DFT (r2SCAN) run on Cd2Mg2SeTe3 (Fmm2, orthorhombic) finished: reciprocal of the direction-averaged inverse hole effective mass = 0.395 m0, modulus of rigidity (Hill average) = 14.56 GPa, Young's modulus (Voigt–Reuss–Hill average) = 39.14 GPa, Poisson's ratio (Voigt–Reuss–Hill average) = 0.344, longitudinal wave speed cL in a polycrystal = 3.614 km s⁻¹
TPSSh run on AlVO4 (P2/c) finished: calculated energy gap = 2.37 eV
DFT (r2SCAN) run on CsTlInNbTe4 (I222) (remark: without LO-TO splitting) finished: highest Γ-point phonon frequency = 269 cm⁻¹
rVV10 run on Zr2SSeTe2 (P3m1), at 1.5 GPa (remark: without LO-TO splitting) finished: highest Γ-point phonon frequency = 280 cm⁻¹
DFT-PBEsol run on ZrBi2CaO6 (R3, rhombohedral) finished: static dielectric constant ε0 = 37.3
DFT (r2SCAN) run on SiGe7 (P-4m2, tetragonal), uniaxial strain ∥ [110]: -2% finished: strain energy = 3.037 meV/atom, axial stress under uniaxial loading (tensile positive) = -2.139 GPa
r²SCAN+SOC run on Ni3Si (P63/mmc) finished: calculated energy gap = 0.00 eV; vs experiment: Ni3Si (Pm-3m): band gap = 0 eV (metallic, no gap)
DFT-PBEsol run on chalcopyrite GaAgTe2, biaxially strained by +3% in the (110) plane, cell otherwise fixed finished: lowest optical-branch frequency at the BZ center (negative for an imaginary mode) = 36.48 cm⁻¹